{"compound": "PbAg₂Br₄", "space_group": "#12", "system": "S_{Br} (2-fold site), sublattice concentration 1/16", "method": "HSE06", "calculated largest Eg near the Fermi energy [eV]": 2.975, "calculated electronic gap between occupied and empty levels [eV]": 0.000}
{"compound": "CaSrNI", "space_group": "#186", "system": "V_{N}⁰, 32-site supercell", "method": "MGGAC", "remark": "doubtful", "calculated largest Eg near the Fermi energy [eV]": 0.782}
{"compound": "Zn₂BeMgO₄", "space_group": "#121", "system": "Be_{Mg}⁰, 40-site supercell", "method": "LAK", "calculated largest Eg near the Fermi energy [eV]": 2.990, "calculated electronic gap between occupied and empty levels [eV]": 2.990}
{"compound": "SnGeSi₂O₈", "space_group": "#6", "system": "N_{O} (site 2 of 8), with 6.25% nitrogen", "method": "LDA", "remark": "doubtful", "calculated largest Eg near the Fermi energy [eV]": 0.998}